Calculated properties

formula	space group	method	result
Mg6ZnGa2	C2/m	DFT (r2SCAN)	Zn 3d PDOS at EF (states/eV/Zn atom) 0.008; Ga 4s PDOS at EF (states/eV/Ga atom) 0.071; Ga 4p PDOS at EF (states/eV/Ga atom) 0.50
Ta6Mo5Ir	Immm	DFT (r2SCAN)	Ta 5d PDOS at EF (states/eV/Ta atom) 0.28; Mo 4d PDOS at EF (states/eV/Mo atom) 0.58; Ir 5d PDOS at EF (states/eV/Ir atom) 0.32